formula  case  method  remark  result
substrate-free Hf$_{0.5}$Zr$_{0.5}$O$_{2}$ film 8 cation layers thick, cut parallel to the (110) plane of the monoclinic P21/c crystal  Hf and Zr in alternate planes, with 3 NH3 taken up on each face per 38 Å² cell  r2SCAN+rVV10  not checked against measurements; some molecules are loosely bound and turn easily; sensitive to the arrangement of H  average bond length in cation layer 1 from the surface with the higher vacuum level 2.124 Å; average bond length in cation layer 2 from the surface with the higher vacuum level 2.147 Å; average bond length in cation layer 3 from the surface with the higher vacuum level 2.132 Å; average bond length in cation layer 4 from the surface with the higher vacuum level 2.135 Å; average bond length in cation layer 5 from the surface with the higher vacuum level 2.135 Å; average bond length in cation layer 6 from the surface with the higher vacuum level 2.131 Å
free-standing wz-GaN(10-10) (bulk space group P6_3mc, thickness of 6 cation layers)  2×1 cell, bare  r2SCAN+rVV10  not checked against measurements  layer-averaged bond length for cation layer 1 (layer 1 outermost, both faces averaged) 1.902 Å; layer-averaged bond length for cation layer 2 (layer 1 outermost, both faces averaged) 1.950 Å; layer-averaged bond length for cation layer 3 (layer 1 outermost, both faces averaged) 1.948 Å
free-standing (10-11) film of hexagonal La$_{2}$O$_{3}$, space group P-3m1, 6 cation layers thick  indexed on a 3.9 × 3.9 × 6.1 Å cell, 2×1 cell, with 3 HF taken up on each face per 55 Å² cell  r2SCAN+rVV10  not checked against measurements  layer-averaged bond length for cation layer 1 (layer 1 outermost, both faces averaged) 2.446 Å; layer-averaged bond length for cation layer 2 (layer 1 outermost, both faces averaged) 2.439 Å; layer-averaged bond length for cation layer 3 (layer 1 outermost, both faces averaged) 2.449 Å